optB88-vdW//rev-vdW-DF2 run on surface reaction CHCHCCHCHCHC_ads → CCHCHCHC_ads + C2H2_ads over Pt(111) (remark: the same calculation in rev-vdW-DF2 missed its lab check) finished: activation energy from the adsorbed reactant = 1.31 eV